Calculated properties

europium thioaluminate [Cccm] was studied in DFT (r2SCAN), where its vibrational free energy F_vib at T = 50 K equals 46 meV atom⁻¹, its vibrational free energy F_vib at T = 100 K equals 43 meV atom⁻¹, its vibrational free energy F_vib at T = 200 K equals 28 meV atom⁻¹, its vibrational free energy F_vib at T = 298 K equals 4 meV atom⁻¹, its vibrational free energy F_vib at T = 600 K equals -110 meV atom⁻¹ and its vibrational free energy F_vib at T = 1000 K equals -319 meV atom⁻¹.

B5Ba2LiO10 [P2_1/m] was studied in DFT (r2SCAN), where its vibrational free energy F_vib at T = 50 K equals 108 meV atom⁻¹, its vibrational free energy F_vib at T = 100 K equals 106 meV atom⁻¹, its vibrational free energy F_vib at T = 200 K equals 99 meV atom⁻¹, its vibrational free energy F_vib at T = 298 K equals 86 meV atom⁻¹, its vibrational free energy F_vib at T = 600 K equals 18 meV atom⁻¹ and its vibrational free energy F_vib at T = 1000 K equals -120 meV atom⁻¹.

Within r2SCAN+U, CaO9V4 [P4/n] is found to have a vibrational free energy F_vib at T = 50 K of 75 meV atom⁻¹, a vibrational free energy F_vib at T = 100 K of 74 meV atom⁻¹, a vibrational free energy F_vib at T = 200 K of 67 meV atom⁻¹, a vibrational free energy F_vib at T = 298 K of 52 meV atom⁻¹, a vibrational free energy F_vib at T = 600 K of -26 meV atom⁻¹ and a vibrational free energy F_vib at T = 1000 K of -185 meV atom⁻¹.

Within DFT (r2SCAN), F6Rb2Tc [P-3m1] is found to have a vibrational free energy F_vib at T = 50 K of 43 meV atom⁻¹, a vibrational free energy F_vib at T = 100 K of 39 meV atom⁻¹, a vibrational free energy F_vib at T = 200 K of 21 meV atom⁻¹, a vibrational free energy F_vib at T = 298 K of -7 meV atom⁻¹, a vibrational free energy F_vib at T = 600 K of -132 meV atom⁻¹ and a vibrational free energy F_vib at T = 1000 K of -356 meV atom⁻¹.

Within r2SCAN+U, MgCoSiO4 [Pnma] is found to have a vibrational free energy F_vib at T = 50 K of 82 meV atom⁻¹, a vibrational free energy F_vib at T = 100 K of 82 meV atom⁻¹, a vibrational free energy F_vib at T = 200 K of 75 meV atom⁻¹, a vibrational free energy F_vib at T = 298 K of 63 meV atom⁻¹, a vibrational free energy F_vib at T = 600 K of -8 meV atom⁻¹ and a vibrational free energy F_vib at T = 1000 K of -155 meV atom⁻¹.

BaNb2O6 [C2221] was studied in DFT (r2SCAN), where its vibrational free energy F_vib at T = 50 K equals 64 meV atom⁻¹, its vibrational free energy F_vib at T = 100 K equals 62 meV atom⁻¹, its vibrational free energy F_vib at T = 200 K equals 51 meV atom⁻¹, its vibrational free energy F_vib at T = 298 K equals 32 meV atom⁻¹, its vibrational free energy F_vib at T = 600 K equals -60 meV atom⁻¹ and its vibrational free energy F_vib at T = 1000 K equals -239 meV atom⁻¹.

Within DFT (r2SCAN), Li2SO4·H2O [P2_1] is found to have a vibrational free energy F_vib at T = 50 K of 136 meV atom⁻¹, a vibrational free energy F_vib at T = 100 K of 134 meV atom⁻¹, a vibrational free energy F_vib at T = 200 K of 127 meV atom⁻¹, a vibrational free energy F_vib at T = 298 K of 115 meV atom⁻¹, a vibrational free energy F_vib at T = 600 K of 48 meV atom⁻¹ and a vibrational free energy F_vib at T = 1000 K of -88 meV atom⁻¹.

Within DFT (r2SCAN), KCuHfSe2S [Cmcm] is found to have a vibrational free energy F_vib at T = 50 K of 27 meV atom⁻¹, a vibrational free energy F_vib at T = 100 K of 22 meV atom⁻¹, a vibrational free energy F_vib at T = 200 K of -1 meV atom⁻¹, a vibrational free energy F_vib at T = 298 K of -34 meV atom⁻¹, a vibrational free energy F_vib at T = 600 K of -180 meV atom⁻¹ and a vibrational free energy F_vib at T = 1000 K of -434 meV atom⁻¹.

Within DFT (r2SCAN), NbPd2ScSn2 [Pmn2_1] is found to have a vibrational free energy F_vib at T = 50 K of 30 meV atom⁻¹, a vibrational free energy F_vib at T = 100 K of 26 meV atom⁻¹, a vibrational free energy F_vib at T = 200 K of 7 meV atom⁻¹, a vibrational free energy F_vib at T = 298 K of -22 meV atom⁻¹, a vibrational free energy F_vib at T = 600 K of -156 meV atom⁻¹ and a vibrational free energy F_vib at T = 1000 K of -394 meV atom⁻¹.

AsIn2Pt8 [P4/mmm] was studied in DFT (r2SCAN), where its vibrational free energy F_vib at T = 50 K equals 21 meV atom⁻¹, its vibrational free energy F_vib at T = 100 K equals 15 meV atom⁻¹, its vibrational free energy F_vib at T = 200 K equals -11 meV atom⁻¹, its vibrational free energy F_vib at T = 298 K equals -48 meV atom⁻¹, its vibrational free energy F_vib at T = 600 K equals -207 meV atom⁻¹ and its vibrational free energy F_vib at T = 1000 K equals -479 meV atom⁻¹.

Within DFT (r2SCAN), Ca3CuIrO6 [C2/c] is found to have a vibrational free energy F_vib at T = 50 K of 58 meV atom⁻¹, a vibrational free energy F_vib at T = 100 K of 56 meV atom⁻¹, a vibrational free energy F_vib at T = 200 K of 46 meV atom⁻¹, a vibrational free energy F_vib at T = 298 K of 28 meV atom⁻¹, a vibrational free energy F_vib at T = 600 K of -65 meV atom⁻¹ and a vibrational free energy F_vib at T = 1000 K of -246 meV atom⁻¹.

murdochite-type Mg6MnO8 was studied in r2SCAN+U, where its vibrational free energy F_vib at T = 50 K equals 77 meV atom⁻¹, its vibrational free energy F_vib at T = 100 K equals 76 meV atom⁻¹, its vibrational free energy F_vib at T = 200 K equals 72 meV atom⁻¹, its vibrational free energy F_vib at T = 298 K equals 61 meV atom⁻¹, its vibrational free energy F_vib at T = 600 K equals -5 meV atom⁻¹ and its vibrational free energy F_vib at T = 1000 K equals -147 meV atom⁻¹.

Within r2SCAN+rVV10, rhombohedral bismuth telluride [R-3m] is found to have a vibrational free energy F_vib at T = 50 K of 13 meV atom⁻¹, a vibrational free energy F_vib at T = 100 K of 4 meV atom⁻¹, a vibrational free energy F_vib at T = 200 K of -31 meV atom⁻¹, a vibrational free energy F_vib at T = 298 K of -77 meV atom⁻¹, a vibrational free energy F_vib at T = 600 K of -265 meV atom⁻¹ and a vibrational free energy F_vib at T = 1000 K of -574 meV atom⁻¹.

Within DFT (r2SCAN), MgPt2Sb2Zr [I-42d] is found to have a vibrational free energy F_vib at T = 50 K of 28 meV atom⁻¹, a vibrational free energy F_vib at T = 100 K of 24 meV atom⁻¹, a vibrational free energy F_vib at T = 200 K of 3 meV atom⁻¹, a vibrational free energy F_vib at T = 298 K of -28 meV atom⁻¹, a vibrational free energy F_vib at T = 600 K of -168 meV atom⁻¹ and a vibrational free energy F_vib at T = 1000 K of -414 meV atom⁻¹.

Within DFT (r2SCAN), BaO4Tb2 [Pnma] is found to have a vibrational free energy F_vib at T = 50 K of 48 meV atom⁻¹, a vibrational free energy F_vib at T = 100 K of 46 meV atom⁻¹, a vibrational free energy F_vib at T = 200 K of 33 meV atom⁻¹, a vibrational free energy F_vib at T = 298 K of 10 meV atom⁻¹, a vibrational free energy F_vib at T = 600 K of -97 meV atom⁻¹ and a vibrational free energy F_vib at T = 1000 K of -298 meV atom⁻¹.

Within DFT (r2SCAN), silica [I-43m] is found to have a vibrational free energy F_vib at T = 50 K of 105 meV atom⁻¹, a vibrational free energy F_vib at T = 100 K of 104 meV atom⁻¹, a vibrational free energy F_vib at T = 200 K of 97 meV atom⁻¹, a vibrational free energy F_vib at T = 298 K of 85 meV atom⁻¹, a vibrational free energy F_vib at T = 600 K of 19 meV atom⁻¹ and a vibrational free energy F_vib at T = 1000 K of -117 meV atom⁻¹.

AsAuCaSr [F-43m] was studied in r2SCAN+rVV10, where its vibrational free energy F_vib at T = 50 K equals 18 meV atom⁻¹, its vibrational free energy F_vib at T = 100 K equals 11 meV atom⁻¹, its vibrational free energy F_vib at T = 200 K equals -19 meV atom⁻¹, its vibrational free energy F_vib at T = 298 K equals -60 meV atom⁻¹, its vibrational free energy F_vib at T = 600 K equals -232 meV atom⁻¹ and its vibrational free energy F_vib at T = 1000 K equals -519 meV atom⁻¹.

F6IrNi [R-3] was studied in r2SCAN+U, where its vibrational free energy F_vib at T = 50 K equals 56 meV atom⁻¹, its vibrational free energy F_vib at T = 100 K equals 54 meV atom⁻¹, its vibrational free energy F_vib at T = 200 K equals 43 meV atom⁻¹, its vibrational free energy F_vib at T = 298 K equals 23 meV atom⁻¹, its vibrational free energy F_vib at T = 600 K equals -75 meV atom⁻¹ and its vibrational free energy F_vib at T = 1000 K equals -261 meV atom⁻¹.

potassium 5-azidotetrazolate [P2_1/c] was studied in DFT (r2SCAN), where its vibrational free energy F_vib at T = 50 K equals 119 meV atom⁻¹, its vibrational free energy F_vib at T = 100 K equals 116 meV atom⁻¹, its vibrational free energy F_vib at T = 200 K equals 104 meV atom⁻¹, its vibrational free energy F_vib at T = 298 K equals 85 meV atom⁻¹, its vibrational free energy F_vib at T = 600 K equals 2 meV atom⁻¹ and its vibrational free energy F_vib at T = 1000 K equals -154 meV atom⁻¹.

cesium tetrafluoroborate [Pnma] was studied in DFT (r2SCAN), where its vibrational free energy F_vib at T = 50 K equals 70 meV atom⁻¹, its vibrational free energy F_vib at T = 100 K equals 64 meV atom⁻¹, its vibrational free energy F_vib at T = 200 K equals 45 meV atom⁻¹, its vibrational free energy F_vib at T = 298 K equals 18 meV atom⁻¹, its vibrational free energy F_vib at T = 600 K equals -100 meV atom⁻¹ and its vibrational free energy F_vib at T = 1000 K equals -310 meV atom⁻¹.

Within r2SCAN+U, CoSbAsO6 [P-31c] is found to have a vibrational free energy F_vib at T = 50 K of 77 meV atom⁻¹, a vibrational free energy F_vib at T = 100 K of 76 meV atom⁻¹, a vibrational free energy F_vib at T = 200 K of 70 meV atom⁻¹, a vibrational free energy F_vib at T = 298 K of 56 meV atom⁻¹, a vibrational free energy F_vib at T = 600 K of -18 meV atom⁻¹ and a vibrational free energy F_vib at T = 1000 K of -170 meV atom⁻¹.

Within DFT (r2SCAN), SrRhRuO6 [P312] is found to have a vibrational free energy F_vib at T = 50 K of 66 meV atom⁻¹, a vibrational free energy F_vib at T = 100 K of 64 meV atom⁻¹, a vibrational free energy F_vib at T = 200 K of 54 meV atom⁻¹, a vibrational free energy F_vib at T = 298 K of 37 meV atom⁻¹, a vibrational free energy F_vib at T = 600 K of -52 meV atom⁻¹ and a vibrational free energy F_vib at T = 1000 K of -225 meV atom⁻¹.

NaCuZr2F11 [P-1] was studied in DFT (r2SCAN), where its vibrational free energy F_vib at T = 50 K equals 50 meV atom⁻¹, its vibrational free energy F_vib at T = 100 K equals 47 meV atom⁻¹, its vibrational free energy F_vib at T = 200 K equals 33 meV atom⁻¹, its vibrational free energy F_vib at T = 298 K equals 10 meV atom⁻¹, its vibrational free energy F_vib at T = 600 K equals -99 meV atom⁻¹ and its vibrational free energy F_vib at T = 1000 K equals -300 meV atom⁻¹.

Within DFT (r2SCAN), KLuO2 [R-3m] is found to have a vibrational free energy F_vib at T = 50 K of 48 meV atom⁻¹, a vibrational free energy F_vib at T = 100 K of 46 meV atom⁻¹, a vibrational free energy F_vib at T = 200 K of 34 meV atom⁻¹, a vibrational free energy F_vib at T = 298 K of 12 meV atom⁻¹, a vibrational free energy F_vib at T = 600 K of -94 meV atom⁻¹ and a vibrational free energy F_vib at T = 1000 K of -292 meV atom⁻¹.